Compound & Symmetry & System & Method & Remark & Result \\
\hline
C vacancy near the SiO2/4H-SiC(0001) and (000-1) interfaces & - & SiO2 on C-face 4H-SiC(000-1), interface 2, 3.1 Å deep in the 4H-SiC, site with 4 Si neighbours & TASK & one site in one model; involves a charge that breaks a bond of the interface's own; the same calculation in HSE06 missed its lab check & thermodynamic transition level ε(-1/-2) relative to the 4H-SiC valence band maximum 2.53 eV \\
W(110) with 0.9 Cl per nm² on its terrace & - & etch step *WCl2 + *Cl → WCl3(g) (the W is an adatom, and takes Cl from the terrace), 1.13 nm² cell & r2SCAN+rVV10 & not checked against measurements; a higher saddle may lie on the way & energy barrier 1.43 eV; activation energy of the reverse reaction, measured from the adsorbed products 0.43 eV \\
alpha-quartz SiO2 & P3221 & vacancy of Si next to interstitial H, in its lowest form at each charge & HSEsol & depends on the cell's size; not checked against measurements & relaxation volume for q = +1, E_F at the VBM -13.1 Å^3; trace of the relaxation volume tensor for q = +1, E_F at the CBM 3.5 Å^3 \\
Rh solute at the Σ19 (116)/[1-10] symmetrical tilt grain boundary of bcc Mo & - & site of lowest segregation energy, one solute atom per 0.61 nm² & DFT-r2SCAN & - & nearest Mo neighbor distance of the Rh solute 2.41 angstrom; Bader charge of the Rh solute -0.94 e; atomic volume of the Rh solute (Voronoi) 15.9 Å^3 \\
ordered In0.25Al0.75P & P-43m, #215 & Cr_Al center, atomically ordered alloy & r2SCAN with HSE06 band edges & this method missed its lab check & highest stable charge state 1 e \\
attack of HF2⁻ on Si(OH)3-OGa(OH)2(H2O) (a cluster representing gallium silicate) that breaks the Si–O bond in water & - & plus 3 explicit H2O, etchant conc. 1 M, proceeding associatively & ωB97M-V/SMD//B3LYP-D4 & this method missed its lab check; includes the metal's uptake of water; the metal may hold too few waters; forms with a further bridge, which can be much lower, were left out & reactant-complex free energy at 25 °C, referenced to the free reactants -15.0 kJ mol⁻¹ \\
α-aluminum oxide & R-3c, #167 & Hf_Al–N_O, most favourable atomic arrangement for each defect charge & DFT-r2SCAN & the supercell may bias an open shell's anisotropy; not checked against measurements & min eig(P_ij), elastic dipole tensor, q = -1, E_F − E_VBM = 0 (positive for expansion) 11.9 eV; middle principal elastic dipole moment at charge -1, Fermi level at VBM (sign convention: positive expands the crystal) 25.8 eV; most positive principal value of the elastic dipole tensor for charge state -1, Fermi level pinned at the VBM (positive for an expansive defect) 31.9 eV \\
amorphous In-Ga-O with In:Ga = 1:5 & - & Ga atom (bonded to 5 O; 4.00 Å from the defect) at interstitial H (charge -1; as H on metal; nearest metals Ga at 1.6 Å, Ga at 2.1 Å, In at 2.9 Å, Ga at 3.0 Å and Ga at 3.0 Å) & LAK on r2SCAN geometries & such values missed their lab check; a learned potential made the glass; usually not the lowest form at this charge & C_Q (e²qQ/h) of ⁷¹Ga -24.1 MHz \\
zirconium diboride & P6/mmm, #191 & Pt_B center & PBEsol on r2SCAN geometries & not checked against measurements; may not be converged with the cell's size & defect formation energy of dissolved Pt, chemical potentials fixed by bulk Pt and bulk B 3.77 eV \\
tungsten disilicide & - & [1-11] step on the (110) surface, C11b structure, unreconstructed single-layer step from the (4 3 -1) vicinal with 13.7 Å terraces, PBEsol lowest-energy edge termination at midway chemical potentials, least-coordinated atom Si (5 neighbours), stoichiometric & LDA on rescaled PBEsol geometries & the same calculation in r2SCAN+rVV10 missed its lab check & E_step per period along the step 470 meV; step formation energy β per unit length 104.4 meV/Å \\
nitrogen diffusion along the (001) Σ5 twist boundary in fcc Cu & - & - & DFT-r2SCAN & this method missed its lab check & energy of N in the substitutional position above its ground-state configuration there 0.65 eV; relative energy of interstitial N, referenced to the most stable N state there 0.00 eV \\
reaction Al(Me-amd)(CH3)2* → Al(Me-amd)(CH3)* + CH3* on Al-terminated θ-CuAl2(001) & - & Me-amd: N,N'-dimethylacetamidinate & harmonic transition-state theory on rev-vdW-DF2 & this method missed its lab check on barriers; the barrier may be far too high, as the top wasn't joined to the reactant; no saddle, as the path falls straight to the products & base-10 logarithm of the forward reaction rate constant in s⁻¹ at 200 °C 5.5; base-10 logarithm of the forward reaction rate constant in s⁻¹ at 300 °C 6.6; base-10 logarithm of the forward reaction rate constant in s⁻¹ at 400 °C 7.3; base-10 logarithm of the per-site reverse rate constant in s⁻¹ at 300 °C and unit coverages 5.0; common logarithm of the reaction probability per molecule striking the surface from the gas at 300 °C -0.2 \\
H-terminated 4H-SiC(11-20) (apart from the reaction site) & - & band of the bend of SiH bonded to three C (mixed with the Si-C stretch of C bonded to four Si; the highest in wavenumber of 3 such; one mode per cell) at the reacting site after the step SiH4(g) → SiH3* + H* (at two bonded surface atoms (bare Si and bare C)), 1.1 nm² surface cell & DFT-PBEsol & not checked against measurements; the product may have lower forms & infrared intensity I_⊥ (per cell, field perpendicular to the surface plane) 71 km/mol \\
aqueous [Ce(C2O4)(H2O)7]⁺ & - & capped square antiprismatic, doublet, ligand bound by 2 carboxyl O; ligand, in any protonation state: oxalate & ωB97M-V/SMD//B3LYP-D4 with no outer waters & - & WBI_min(Ce–O_carboxyl) 0.39; largest cerium–carboxyl oxygen Wiberg bond order 0.42; smallest Ce–O(water) Wiberg bond index (WBI) 0.27; highest WBI among the Ce–H2O bonds 0.28 \\
reaction Al(N(CH3)2)(iPr-amd)* → Al(iPr-amd)* + N(CH3)2* on Al-terminated NiAl(100) & - & iPr-amd: N,N'-diisopropylacetamidinate & rev-vdW-DF2 & this method missed its lab check & transition-state energy relative to the adsorbed reactant 0.85 eV \\
rhombohedral perovskite LAO & - & Sb_Al center, overall spin moment 0 μB when the defect charge is +2, 1 μB when it is +1 & HISS & one charge is never the lowest (negative U) & mass-weighted lattice relaxation ΔQ between the +2 and +1 charge states 1.62 amu^½ Å; maximum atomic displacement between charge states +2 and +1 0.12 angstrom \\
wurtzite AlN & P63mc & C on N's site next to Mg on Al's site, charge +1, spin 1/2, about C1 symmetry, nucleus: Al with 4 N at 1.87 to 1.99 Å, 3.0 Å from the atom with the most spin & PBEsol on HSE06 geometries & this charge is never the stable one; the isotropic part lacks core polarization & a_iso(²⁷Al) 26.8 MHz; ²⁷Al anisotropic hyperfine constant b (A∥ = a + 2b) 2.93 MHz \\
lone Pd ad-atom on Ta(100) & - & - & RPBE & the same calculation in r2SCAN+rVV10 missed its lab check on metal adatoms & adatom binding energy relative to the free atom (negative = bound) -4.558 eV \\
amorphous Ga-Zn-O with Ga:Zn = 5:1 & - & O atom (of a hydroxyl; neighbours Ga at 1.89 Å (which has 4 O), Zn at 2.02 Å (4 O), Zn at 2.20 Å (5 O); H at 1.007 Å; 1.01 Å from the defect) at interstitial H (charge +1; as a hydroxyl; nearest metals Ga at 2.4 Å, Zn at 2.5 Å, Zn at 2.5 Å, Ga at 2.6 Å and Ga at 2.8 Å) & LAK with a full core hole on r2SCAN geometries & such values missed their lab check; a learned potential made the glass & E_onset(with defect) − E_onset(without defect) for the same atom's O K-edge absorption 2.10 eV; change in oxygen K-edge X-ray absorption centroid energy from that of the same atom without the defect 1.03 eV \\
hafnon (hafnium silicate) & - & Fe_Hf center, most favourable atomic arrangement for each defect charge & DD-r2SCAN & the supercell may bias an open shell's anisotropy; not checked against measurements & min eig(P_ij), elastic dipole tensor, q = -2, E_F − E_VBM = 0 (positive for expansion) 5.4 eV; middle principal elastic dipole moment at charge -2, Fermi level at VBM (sign convention: positive expands the crystal) 5.4 eV; most positive principal value of the elastic dipole tensor for charge state -2, Fermi level pinned at the VBM (positive for an expansive defect) 10.2 eV \\
pristine (10-10) surface of wurtzite ZnO & - & ordered monolayer of the thiol C2H6S (R-SH → RS* + H*, R = ethyl, H* on a surface anion), 2.98 molecules per square nanometre, with 1 in the computational cell & optB88-vdW on rev-vdW-DF2 geometries & not checked against measurements & reaction energy per molecule relative to the uncoated surface and gas-phase molecules (negative = favorable) -2.13 eV \\
amorphous Ga-Zn-O with Ga:Zn = 2:1 & - & Ga atom (bonded to 4 O at 1.82 to 1.91 Å), defect-free quenched configuration #7 & DFT-r2SCAN & such values missed their lab check; a learned potential made the glass & C_Q (e²qQ/h) of ⁷¹Ga 19.9 MHz; asymmetry η_Q of the quadrupole coupling tensor 0.06 \\
the reaction SiH2I2* → SiHI2* + H* on Si-terminated tetragonal MoSi2(112) precovered with 8.1 Cl per nm² & - & 1.24 nm² cell & rev-vdW-DF2 & this method missed its lab check on clean surfaces' barriers; the layer has a lower arrangement that the search missed; the surface itself rearranges; the layer rearranges into a higher form than its reference, and a lower one may exist; may include a further rebuilding of the surface; the clean surface was searched harder than the layer; it binds differently on the clean surface & transition-state energy relative to that on the clean surface, both referenced to the gas phase 2.08 eV \\
Pt interface diffusion at the Cu(111) ∥ β-Si3N4(0001) CSL interface & - & near-coincidence 9:1 cell, rotated through 0°, Si3N4 layer under -0.3% and -0.3% in-plane strain & DFT-r2SCAN & this method missed its lab check; an idealized interface & E_a along [-101], with any defect formation energy included 2.05 eV; E_a along [1-21], with any defect formation energy included 2.05 eV \\